Calculated properties

With DFT-r2SCAN, we obtain for a neutral Ga-on-Al antisite in BaGaAl (P4/nmm) (supercell of 24 atoms) a mean outward displacement of first-shell atoms from the defect site of 0.000 angstrom and a displacement d<sub>max</sub> of the most displaced host atom of 0.033 angstrom.

With DFT-r2SCAN, we obtain for a neutral Pd-on-Cu antisite in PdCuAsO (P4/nmm) (32-atom cell) a mean outward displacement of first-shell atoms from the defect site of 0.059 angstrom and a displacement d<sub>max</sub> of the most displaced host atom of 0.111 angstrom.

Calculations on a neutral F monovacancy (site 2 of 3) in ZnInF<sub>5</sub> (C2/c) (supercell of 28 atoms) with DFT-r2SCAN yield a mean outward displacement of first-shell atoms from the defect site of 0.235 angstrom and a displacement d<sub>max</sub> of the most displaced host atom of 0.339 angstrom.

Calculations on a neutral Se monovacancy (site 3 of 3) in ordered NbWS<sub>2.5</sub>Se<sub>1.5</sub> (Cm) (supercell of 24 atoms) with r2SCAN+rVV10 yield a mean outward displacement of first-shell atoms from the defect site of -0.052 angstrom and a displacement d<sub>max</sub> of the most displaced host atom of 0.075 angstrom.